With r2SCAN+rVV10, we obtain for a bilayer of α-In2Se3-type Ga2S3 (fourfold side down) on α-In2Se3-type Ga2S3 (fourfold side up) with its upper layer shifted 1/6 of the cell's long diagonal from AcBbA AcCbA stacking (sites lettered from the bottom, anions in capitals, AcBbA BaAcB is at 1/3) (remark: not checked against measurements) an energy relative to AcBbA BaAcB stacking of 38.37 meV per unit cell and a spacing of the atomic planes bounding the van der Waals gap of 3.469 Å.